lanthanum titanium nickel germanide LaTiNi2Ge2 (#164), (11-20) surface plane, 4.1-Å-thick slab
functional: TASK
average DOS within approximately ±0.2 eV of the Fermi level: 0.723 states/eV per atom

Mg-Ti-Cu compound MgTiCu4 (#216), hafnium-for-titanium substitution (Hf_Ti), sublattice concentration 1/4
functional: AM05
average DOS within approximately ±0.4 eV of the Fermi level: 0.629 states/eV per atom

potassium barium mercury antimonide KBaHgSb (#216)
functional: hybrid DFT (HSE06)
calculated smallest direct gap: 1.597 eV
hole effective mass (harmonic mean over directions): 0.400 mₑ

Pd-Au-Bi compound Pd2Au2Bi, (100) film, ~14 Å thick, indexed on the ordered crystal's axes, outermost Au replaced by Cu
functional: DFT (PBEsol)
average nearest-neighbor distance: 2.672 Å
separation of the outermost nuclei along the surface normal: 12.56 Å
first-neighbor distance from a substitutional site to the film's host atoms: 2.503 Å

lithium aluminum telluride LiAlTe2 (#122), (110) surface plane, 11.2-Å-thick slab
functional: HISS
calculated smallest direct gap: 3.218 eV

In5P4As (I-4), (100) surface, 18.7 Å film
functional: HLE16
EA: 4.3 eV

InGa2N2As (#44), (100) surface plane, 6.9-Å-thick slab
functional: r2SCAN+SOC
calculated VBM–CBM gap: 0.0 eV

hafnium tantalum carbide Hf5TaC2 (#156), nitrogen-for-carbon substitution (N_C) (next to 3 Hf and 3 Ta), with 25% nitrogen
functional: r2SCAN+SOC
average DOS within approximately ±0.4 eV of the Fermi level: 0.710 states/eV per atom

ordered Cd0.5Hg0.5S0.25Te0.75 (#160), (11-20) surface plane, 9.0-Å-thick slab
functional: r2SCAN+SOC
remark: doubtful: it includes the strain energy of another functional's geometry
specific surface energy: 0.2 J m-2

Sr-Pt-Pd compound Sr2PtPd3 (#166), nickel-for-platinum substitution (Ni_Pt), sublattice concentration 1/4
functional: DFT (PBEsol)
energy of substitution: 1.3 eV

calcium copper platinum germanide CaCuPtGe2 (#119)
functional: OFR2
average DOS within approximately ±0.2 eV of the Fermi level: 0.452 states/eV per atom

ordered RhZn2Ge0.5Si0.5 (#187), gold-for-rhodium substitution (Au_Rh) (next to 3 Ge and 8 Zn), sublattice concentration 1/8
functional: DFT (r2SCAN)
average DOS within approximately ±0.4 eV of the Fermi level: 0.167 states/eV per atom